Simulation summary

## β-Si3N4, +0.5% biaxial strain in the (10-10) plane
PBE+D3(BJ) results
theoretical VBM–CBM gap: 4.03 eV
expt.: unstrained Si3N4 (amorphous): band gap 5.0 eV (approximate value)

## CoTiGe in No. 189
DFT-PBE results
magnetic moment per atom: 0.09 μB/atom

## Fe3CoMnNi in P4mm, on the lattice of Fe3CoPtNi
DFT-PBE results
density of states within about 0.2 eV of the Fermi energy: 1.195 states/eV per atom
electron spin polarization in an energy window around EF: -27.94 %
maximum site-projected spin moment: 2.833 Bohr magnetons

## ordered InP0.5As0.5 in No. 115, +2.25% uniaxial strain along [001]
DFT (LDA) results
wavenumber of the lowest-lying optical phonon at the Brillouin zone centre (negative if imaginary): 58.21 cm⁻¹

## CoCsTe2O8 in No. 12
PBE+U results
E_form: -1.36 eV per atom

## HfZrPbBaO6 in No. 25, on the lattice of BaPbZrTiO6
DFT-PBEsol results
theoretical direct band gap: 3.921 eV

## delafossite AlAgO2 in No. 166, -1.2% uniaxial strain along [0001]
PET-OMat-S (machine-learned potential) results
strain energy: 2.142 meV per atom
applied uniaxial stress (σ > 0 for tension): -5.116 GPa

## HfWSe4 in No. 31
PBEsol+SOC results
density of states within about 0.4 eV of the Fermi energy: 0.519 states/eV per atom